Calculated properties

compound  space group  theory  result
AsCa4I5  C2/m, no. 12  r2SCAN+rVV10 shifted to the HSE06 gap  refractive index at 589 nm (nearly perpendicular to the ab plane) 2.21; refractive index at 589 nm (at 5° from a) 2.23; refractive index at 589 nm (along b) 2.25
N5NbSr5  Pbcm, no. 57  r2SCAN shifted to the HSE06 gap  refractive index at 589 nm (along a) 2.50; refractive index at 589 nm (along b) 2.57; refractive index at 589 nm (along c) 2.52
Hf2S3Se  P-3m1, no. 164  r2SCAN+rVV10 shifted to the HSE06 gap  refractive index at 589 nm (across c) 3.49; refractive index at 589 nm (along c) 2.92
CdC4N2H4Cl2  C2/m, no. 12  r2SCAN+rVV10 shifted to the HSE06 gap  refractive index at 589 nm (at 18° from c) 1.70; refractive index at 589 nm (along b) 1.86; refractive index at 589 nm (at 14° from a) 1.97
C16H12Cl2N4Zn  P-1  r2SCAN+rVV10 shifted to the HSE06 gap  refractive index at 589 nm (at 34° from c) 1.76; refractive index at 589 nm (nearly perpendicular to the bc plane) 2.05; refractive index at 589 nm (at 40° from b) 2.10
Rb2AmP4O12  I-4  r2SCAN shifted to the HSE06 gap  refractive index at 589 nm (across c) 1.63; refractive index at 589 nm (along c) 1.65
CeTe3Y  Cmcm, no. 63  r2SCAN+rVV10 shifted to the HSE06 gap  refractive index at 589 nm (along a) 3.41; refractive index at 589 nm (along b) 3.46; refractive index at 589 nm (along c) 3.43
BaBr6In2Pb  R3, no. 146  r2SCAN+rVV10 shifted to the HSE06 gap  refractive index at 589 nm (across c) 2.27; refractive index at 589 nm (along c) 2.33
C36H44  P-1, no. 2  r2SCAN+rVV10 shifted to the HSE06 gap  refractive index at 589 nm (at 36° from b) 1.60; refractive index at 589 nm (at 32° from c) 1.86; refractive index at 589 nm (at 33° from a) 2.54
Li2SrZrCl8  P-1  r2SCAN+rVV10 shifted to the HSE06 gap  refractive index at 589 nm (at 52° from b) 1.75; refractive index at 589 nm (at 29° from c) 1.79; refractive index at 589 nm (at 34° from a) 1.81
BC4Ca5Cl3  Cmcm, no. 63  r2SCAN shifted to the HSE06 gap  refractive index at 589 nm (along a) 2.09; refractive index at 589 nm (along b) 2.12; refractive index at 589 nm (along c) 2.71
AlBaLaTe4  P21/m, no. 11  r2SCAN+rVV10 shifted to the HSE06 gap  refractive index at 589 nm (at 38° from c) 2.99; refractive index at 589 nm (at 20° from a) 3.07; refractive index at 589 nm (along b) 3.13